Simulation summary

Calculations on Sr2Ta2O7 (space group Fd-3m) with PBE0 yield a theoretical electronic band gap of 3.87 eV. Measurements on Sr2Ta2O7 (Cmcm) find a band gap of 4.6 eV (powder).